compound, space group, case, functional, remark, result
"initially bare Si(100), with buckled dimers (p(2×2)), after adding 13.5 F per nm²", -, "one impact of a neutral 50 eV Ar atom, incident along the normal, aimed at a point 0.1 Å from the middle of the widest gap between the top atoms, on a line that passes 1.44 Å from F 0.5 Å below the top and 0.89 Å from Si 3.5 Å below the top, slab at 0 K, depths below the host's highest atom, negative above it", r2SCAN molecular dynamics, "one trajectory, not a mean", increase in potential energy at t = 26.8 fs 4.71 eV; increase in potential energy at t = 31.4 fs 7.90 eV; increase in potential energy at t = 39 fs 24.05 eV; increase in potential energy at t = 95.3 fs 23.95 eV; increase in potential energy at t = 221.3 fs 18.71 eV; increase in potential energy at t = 347.3 fs 16.38 eV
quartz (SiO2), No. 154, "vacancy–Mg defect pair (V(O)–Mg(Si)), M_tot = 0 μ_B at q = 0, M_tot = 1 μ_B at q = -1, metastable state at q = -1", HISS, one vibration describes it poorly; from an extrapolated curve; such values missed their lab check, "Huang–Rhys factor for lattice relaxation after the charge-state change 0 → -1, evaluated in charge state -1 230"
TaN, No. 189, "Be-for-N substitution (Be(N)), Δμi ≤ 0 and vacancy E_f ≥ 0 as the only bounds on the rich limits, no limits from other compounds", optB86b-vdW on r2SCAN geometries, not checked against measurements; may not be converged with the cell's size, heat of solution of bulk beryllium at the Ta-rich limit 2.48 eV; heat of solution of bulk beryllium at the N-rich limit 5.17 eV
Ge dangling bond backed by two Si and one Ge near the interface of SiO2 on relaxed Si0.5Ge0.5(001), -, "0.5 Å into the Si0.5Ge0.5 from interface 2, total charge 0, reaction: Ge-H + HF → Ge-F + H2", DFT-r2SCAN, one path at one site in one model; not checked against measurements, forward barrier height 1.45 eV
amorphous oxide with a metal composition of In:Ga:Zn = 3:2:1, -, "O atom (bonded to 1 In, 1 Ga and 2 Zn; to 1 In, 1 Ga and 1 Zn without the defect; 2.16 Å from the defect) at interstitial H (charge -1; as H on metal; nearest metals In at 1.8 Å, Ga at 2.0 Å, Zn at 2.0 Å, Ga at 2.8 Å and Ga at 3.1 Å)", LAK on r2SCAN geometries, such values missed their lab check; a learned potential made the glass; usually not the lowest form at this charge, ¹⁷O QCC (C_Q) 1.78 MHz
first transition state in the aqueous cleavage of the Ge-Ge bond of Ge(GeH3)(OH)2-GeH3 (a cluster model of germanium) by HF, -, "2 further explicit waters, etchant at 1 mol/L, direct path with no adduct; at this point: Ge-F forms, Ge-Ge breaks and 2 H transfers", ωB97M-V/SMD//B3LYP-D4, -, WBI(Ge–Ge_leaving) 0.05; intrinsic atomic orbital partial charge on the central germanium atom 1.37 e; IAO charge on the leaving Ge -0.40 e; WBI of the forming Ge–F bond 0.59
amorphous gallium-zinc oxide (1:2 Ga:Zn), -, "O atom (bonded to 1 Ga and 3 Zn at 1.93 to 2.04 Å), pristine, quenched model 5", DFT-r2SCAN, such values missed their lab check; a learned potential made the glass, ¹⁷O QCC (C_Q) -2.09 MHz; EFG tensor asymmetry 0.46
amorphous HfO2 with 6.7 OH per nm², -, "surface Hf atom (bonded to 6 O, and to N of the adsorbate; 3.0 Å below the adsorbate-free surface's top heavy atom) beside the adsorbed product of the step O-H* + ZrCp(NMe2)3 → O-Zr(C5H5)(NMe2)2* + HNMe2, coverage 0.84 per nm²", HSE06 ΔSCF on r2SCAN+rVV10 geometries, "its lab check passed, but had no case like this; one small patch, and a learned potential made the glass; its calibration, in a metal, may not carry over; the product may have lower forms; less sure for a transition metal in a compound", "Hf 4f7/2 core-level binding energy (CLBE, from the surface's pre-adsorption vacuum level, aligned to one measured peak) 20.92 eV"
α-Al2O3, No. 167, "O–Ga defect pair (O(i)–Ga(Al)), charge -1, spin 1/2, about C1 symmetry, nucleus: Al with 6 O at 1.83 to 2.05 Å, 1.85 Å from the atom with the most spin", DFT-HSE06, this charge is never the stable one, ²⁷Al nuclear quadrupole coupling constant (NQCC) -7.57 MHz; asymmetry parameter of the electric-field-gradient (EFG) tensor 0.76; Voronoi atomic spin population ρ -0.004 electrons; Ns↑ − Ns↓ in the atom's PAW sphere -0.002 electrons; p-projected spin magnetization within the atom's PAW sphere -0.003 electrons; integrated d spin density inside the atomic PAW sphere -0.001 electrons
"GaN(0001) with OH on three of every four top Ga atoms and H2O on the fourth, with adsorbed W(CO)6", -, "undissociated, 0.95 molecules/nm²", RPBE-D3//r2SCAN+rVV10, "not checked against measurements; the slab has an unscreened polarization field; the surface is metastable, as it has a lower form", Ead (negative values indicate attraction to the surface) -0.38 eV
4H-SiC, -, "complex formed by interstitial C and a vanadium-for-Si substitution, most favourable atomic arrangement for each defect charge", DFT-HSE06, not checked against measurements, "ΔE^f (q = 0, hydrostatic, ΔV/V0 = -1.5%) 300 meV; ΔE^f (q = 0, hydrostatic, ΔV/V0 = +1.5%) -293 meV; E_form(ε_biax = +2%) − E_form(ε_biax = 0), (001) plane, q = 0 -960 meV; ΔE_form (-1% strain, uniaxial stress ∥ [100], q = 0, most stable orientation) 77 meV; ΔE_form (+1% strain, uniaxial stress ∥ [100], q = 0, most stable orientation) -253 meV"
"hydroxylated m-ZrO2(-111) termination (per nm²: 2.3 terminal OH, 2.3 μ-OH, 2.3 H2O)", -, "C atom (in C2H6In; bonded to 3 H and In; one of 2 alike) of the adsorbed product of the step O-H* + InMe3 → O-InMe2* + CH4, at a coverage of 0.75/nm²", PBEsol ΔSCF on r2SCAN+rVV10 geometries, not checked against measurements; the product may have lower forms, shift in carbon 1s binding energy from that of carbon bonded to 3 H and In in trimethylindium vapour -0.66 eV
rutile (TiO2), -, "Mo-for-Ti substitution (Mo(Ti)), N↑ − N↓ equivalent to 0 μB at q = +2 and 1 μB at q = +1", DFT-r2SCAN, "depends on the cell's size; the host also self-traps holes; such barriers missed their lab check, and real ones can be far lower", "hole capture barrier Eb (classical, CCD, initial charge state q = +1) 0.20 eV"
otherwise unpassivated Ge(001)-(2×1), -, "reaction B(C2H5)2* → BC2H5* + H* + C2H4(g) (β-hydride elimination; the group's β H atom goes to a surface Ge atom that is three or more bonds from its site) at the two atoms of one dimer (Ge-B(C2H5)2 and Ge-H), surface cell area 2.56 nm²", HSE06-D3(BJ)//r2SCAN+rVV10, not checked against measurements; a spin crossing wasn't calculated; its electronic state is in doubt; the saddle covers only part of the step, ΔE‡ 1.75 eV; reverse activation energy from the adsorbed products 0.25 eV
beta-Ga2O3, C2/m, "N on O's site next to Zn on Ga's site, charge +2, at a 4-fold site of Ga and a 3-fold site of O, C1 symmetry, atom: the defect's N, with 1 O and 1 Zn as neighbours", DFT-r2SCAN, -, single-atom spring constant k_max along the stiffest direction with all other atoms clamped 49.9 eV/Å²; on-site force constant along the intermediate principal axis (all other atoms fixed) 7.55 eV/Å²; minimum principal value of the onsite force-constant tensor Φii (all other atoms clamped) 3.27 eV/Å²
AlN, -, "Ti–Hf defect pair (Ti(Al)–Hf(Al)), charge -1, spin 3/2, about C1 symmetry, nucleus: Al with 4 N at 1.82 to 1.91 Å, 3.18 Å from the atom with the most spin", DFT-HSE06, the ground state is unsure, ²⁷Al nuclear quadrupole coupling constant (NQCC) -4.59 MHz; asymmetry parameter of the electric-field-gradient (EFG) tensor 0.69; Voronoi atomic spin population ρ 0.012 electrons; Ns↑ − Ns↓ in the atom's PAW sphere 0.004 electrons; p-projected spin magnetization within the atom's PAW sphere 0.005 electrons; integrated d spin density inside the atomic PAW sphere 0.001 electrons
"bare tetragonal SrTiO3(001), TiO2-ended", -, "ordered monolayer of the sulfonic acid C12H26O3S (R-SO3H → RSO3* + H*, R = dodecyl, H* on a surface anion), packing density 3.3 molecules/nm², 1 per supercell", r2SCAN+rVV10 on rev-vdW-DF2 geometries, this kind of calculation missed its lab check; such changes were mostly too negative, Φ_coated − Φ_uncoated (step in E_vac at zero band bending) -1.06 eV
thermal ALD cycle Mo(C6H6)2 → purge → Si2Cl6 → purge → H2 → purge for Mo5Si3 on the Si-terminated (110) surface of Mo5Si3, -, "doses: 10 Pa for 2 s then 100 Pa for 10 s then 100 Pa for 10 s, with 5 s purges", a mean-field microkinetic model on rev-vdW-DF2 (worse than guessing on published processes), "this model missed its lab check; the model has no sink for the precursor's carbon, so any that stays limits growth; no growth of Mo5Si3; that may be false, as this functional puts deposition too far uphill; the lack of growth may be false, as a ligand can't leave in the model", net Mo GPC at 100 °C 0.00 atoms/nm²; net Si GPC at 100 °C 0.00 atoms/nm²; net Mo GPC at 200 °C 0.00 atoms/nm²; net Si GPC at 200 °C 0.00 atoms/nm²; net Mo GPC at 300 °C 0.00 atoms/nm²; net Si GPC at 300 °C 0.00 atoms/nm²
amorphous Ga-Zn oxide (Ga:Zn = 1:1), -, "O atom (bonded to 2 Ga and 1 Zn; 3.48 Å from the defect) at an O vacancy holding one H (charge +1; as H on metal; the missing O was bonded to 2 Ga and 1 Zn; nearest metals Ga at 1.8 Å, Ga at 2.7 Å, Zn at 3.0 Å, Zn at 3.5 Å and Ga at 3.6 Å)", DFT-r2SCAN, "not checked against measurements; a learned potential made the glass; without the cell's charged background, about 0.2 eV higher per unit of positive charge; with the core hole its sign may differ", "initial-state chemical shift of the O 1s binding energy from its mean in the defect-free film -0.32 eV; initial-state contribution to the O 1s binding energy shift, referenced to the same atom with no defect present -0.03 eV"
"AB-type thermal ALD process (A = RhH(PF3)4, B = SiH3Cl) for RhSi on Si-terminated RhSi(011) in the MnP structure (lattice constants b < a < c)", -, "doses: 10 Pa for 2 s then 100 Pa for 10 s, with 5 s purges", a mean-field microkinetic model on r2SCAN+rVV10//rev-vdW-DF2 (worse than guessing on published processes), "this model missed its lab check; growth from the precursor alone may be false; some by-products' volatility is assumed; no growth of RhSi, with solid SiP favoured; that may be false, as this functional puts deposition too far uphill", net Rh GPC at 100 °C 0.00 atoms/nm²; net Si GPC at 100 °C 0.00 atoms/nm²
β-phase Si3N4(0001) at coverages of 6.0 NH2 nm⁻² and 6.0 NH nm⁻², -, "reaction N-H* + In(NMe2)3 → N-In(NMe2)2* + HNMe2 (first ligand exchange), 1.50 nm² surface cell", HSE06-D3(BJ)//r2SCAN+rVV10 with a ωB97M-V cluster correction, not checked against measurements, "adsorption energy E_ads of the reactant (negative = exothermic) -1.54 eV; net energy change from isolated reactants to isolated products -1.35 eV; energy of the adsorbed products relative to the separated reactants, prior to desorption -1.93 eV; desorption energy of the gas-phase product 0.58 eV"
"(In, Mo) co-doped rutile TiO2 with 2 In and 1 Mo on Ti sites in 16 formula units", -, "most stable configuration found, fully relaxed cell, P1 symmetry, parent rutile axes a ≤ b, monodomain response at 0 K and fixed strain", DFT-PBEsol, the same calculation in r2SCAN+rVV10 missed its lab check; the rutile cell can't hold a distortion that may lower it; undoped rutile TiO2 comes out much too soft, lowest principal static k-value 50.7; intermediate principal value of the static permittivity tensor 122; largest principal static dielectric constant 221
a single Bi adatom at a close-packed step of Ir(100), -, -, transition-state theory on r2SCAN+rVV10, this method missed its lab check on barriers, single-path rate of terrace migration by hopping at 25 °C 0.00012 s⁻¹; single-path rate of terrace migration by hopping at 100 °C 0.21 s⁻¹; single-path rate of terrace migration by hopping at 250 °C 1100 s⁻¹; single-path rate of terrace migration by hopping at 400 °C 120000 s⁻¹
"germanium dangling bond with two Ge neighbors and one O neighbor, near the interface between Ge(001) and GeO2", -, "0.9 Å into the Ge from interface 1, total charge 0, reaction: Ge-H + NH3 → Ge-NH2 + H2", HSE06 + transition-state theory with a kT/h prefactor, "one path at one site in one model; the bonds that change differ from those named; an end point may not be fully relaxed; may include a change elsewhere in the stack; more than one step, with one saddle converged; the path dips below its start; not checked against measurements", log10 of the ZPE-corrected forward rate constant in s⁻¹ at 125 °C -3.1; log10 of the ZPE-corrected forward rate constant in s⁻¹ at 400 °C 3.7
Mg diffusion along the coincidence interface of Mo(001) with TiN(001), -, "8:9 surface unit cells, twist angle 45°, in-plane strain in TiN of -0.7% and -0.7%", RPBE, the same calculation in r2SCAN missed its lab check; an idealized interface, excess energy of Mg on a substitutional site over the most favorable Mg configuration there 0.00 eV; substitutional magnesium–molybdenum vacancy pair energy relative to the most stable magnesium state there 0.38 eV; ΔE of the Mg interstitial or interstitialcy vs. the most stable Mg configuration there 1.65 eV
amorphous oxide with a metal composition of In:Ga:Zn = 3:1:2, -, "O atom (bonded to 1 In, 1 Ga and 2 Zn; 2.67 Å from the defect) at an O vacancy (charge +2; the missing O was bonded to 2 In, 1 Ga and 1 Zn; nearest metals In at 1.9 Å, Ga at 2.0 Å, In at 2.6 Å, In at 2.9 Å and Zn at 3.2 Å)", LAK on r2SCAN geometries, such values missed their lab check; a learned potential made the glass; includes a lasting rearrangement of the glass, ¹⁷O QCC (C_Q) -2.55 MHz
reaction Ru(CH2CHCHCH2)(PhEt)* → Ru(cyclo[C(CHCH3)CHCHCHCHCH])(CH2CHCHCH2)* + H* on Ru(10-11), -, PhEt: ethylbenzene, harmonic transition-state theory on r2SCAN+rVV10//rev-vdW-DF2, "the same calculation in rev-vdW-DF2 missed its lab check on barriers; an adsorbate's ring lies on the surface, and has nearly left its metal", lg(k_fwd/s⁻¹) at 200 °C 7.6; lg(k_fwd/s⁻¹) at 300 °C 8.5; lg(k_fwd/s⁻¹) at 400 °C 9.1
"Zr/1H-MoSe2 monolayer with one upper-face Se monovacancy (one Zr atom, no substrate)", -, transition state for permeation through the layer, r2SCAN+rVV10, "the highest hop lies on one face, not in the crossing", "z coordinate relative to the sheet's mid-plane -3.35 Å; atoms-in-molecules (AIM) charge on Zr 1.21 e; Hirshfeld spin population of Zr, N↑ − N↓ 1.78 Bohr magnetons; net magnetic moment (spin) 4 Bohr magnetons; shortest Zr–Se distance d_min 2.53 Å; shortest Zr–Mo distance d_min 3.45 Å"
amorphous InGaZnO4, -, "reaction Ga-O + H2O → Ga-OH + H-O of one molecule with one Ga-O bond, at one 1.84 Å bond picked as typical, with the attacked Ga bonded to 4 O, and the leaving O to 2 Ga and 1 Zn at angles of 115° and 122° to the bond", transition-state theory on r2SCAN+rVV10, "not checked against measurements; a learned potential made the glass; other bonds change too; includes the molecule's move from another atom, where it may react more easily; the attacked bond doesn't fully break; a higher saddle may lie on the way; no tunnelling or back reaction", log10(A/s⁻¹) at 25 °C (ZPE term included in A) 13.7; log10(A/s⁻¹) at 400 °C (ZPE term included in A) 13.5; log10(A/s⁻¹) at 900 °C (ZPE term included in A) 13.5
interstitial Mn in porous organosilicate glass (SiCOH) (methyl:Si ratio 2:3), -, "charge q = +1, average of all cells", DFT-r2SCAN, the glass is a bond-switching model, Bader charge of Mn at the start of migration 0.89 e; total magnetization at the starting point of the migration path 6 Bohr magnetons; distance from Mn to its nearest atom at the start of migration 2.26 Å; elastic strain energy of the glass network at the start of migration 0.71 eV
Ru at the coincidence interface of Ir(111) with Ta-terminated WC-type TaN(0001), -, "one solute atom per 1.02 nm², matched at 16:13 surface cells, rotated by 13.9°, TaN strained by 2.7% and 2.7%", DFT-PBEsol, "the same calculation in r2SCAN missed its lab check; an idealized interface, with no sites tried inside the TaN; the conductor would break within itself first", "free-surface minus interface segregation energy per solute atom (Rice-Wang, negative = embrittling), with the solute on the Ir fracture surface -0.12 eV"
Si dangling bond (backed by two Si and one O) with added S near the interface of SiO2 on Si0.75Ge0.25(001) strained to Si, -, "d_int = 0.8 Å (in Si0.75Ge0.25, from interface #2)", HISS, "one site in one model; the site was built around H, so may be tight; a lower structure may be missing; the passivant also bonds to other atoms; not checked against measurements", "detachment energy of sulfur as a free atom, with the charge state staying at +1 3.02 eV; detachment energy of sulfur as a free atom, with the charge state staying at 0 2.83 eV; detachment energy of sulfur as a free atom, with the charge state staying at -1 3.72 eV; sulfur binding energy referenced to the free atom (Fermi energy at the Si0.75Ge0.25 valence-band maximum, positive if favourable) 3.02 eV; binding energy relative to an isolated S atom with the Fermi level at midgap of Si0.75Ge0.25 (positive = bound) 2.86 eV; binding energy relative to an isolated S atom with the Fermi level at the conduction band minimum of Si0.75Ge0.25 (positive = bound) 3.44 eV"